formula & symmetry & system & functional & remark & result \\
\hline
cubic GaP & - & Ga-on-P antisite defect, net spin 1 μB at charge -1 and 0 μB at charge -2 & HISS & such values missed their lab check & emission width at 0 K (electron capture at charge -1) 0.22 eV; emission width at 0 K (hole capture at charge -2) 0.20 eV \\
fluorinated (10-10)-oriented wurtzite ZnO, fluorine areal density 11.9×10¹⁴ cm⁻² & - & ligand transfer F* + TaCl5 → Cl* + TaFCl4, which hands Cl to a top Zn atom (originally bonded to 4 F and 1 O), 1.34 nm² cell & r2SCAN+rVV10 & not checked against measurements; the surface is metastable, as it has a lower form & adsorption energy before reaction (negative if bound) -1.80 eV; reaction energy (from the separated reactants to the separated products) -0.85 eV; reaction energy (from the separated reactants to the adsorbed products, before desorption) -2.07 eV; desorption energy of the gaseous product 1.22 eV \\
alpha-Al2O3 & R-3c, #167 & Y incorporated on the Al sublattice next to Ga incorporated on the Al sublattice, charge -2, atom: O with 2 Al at 1.74 to 1.75 Å and 1 Y at 2.15 Å, 2.1 Å from the defect & DFT-r2SCAN & - & Bader charge of O (ground state) -1.60 e; change in the Bader charge of O (from the perfect crystal) 0.08 e \\
amorphous Ga-Zn mixed oxide with a molar Ga-to-Zn ratio of 5:1 & - & O atom (bonded to 3 Ga and 1 Zn at 1.88 to 2.20 Å), defect-free, quenched sample 4 & HSE06 on r2SCAN geometries & such values missed their lab check; a learned potential made the glass & quadrupole coupling C_Q of ¹⁷O 4.38 MHz \\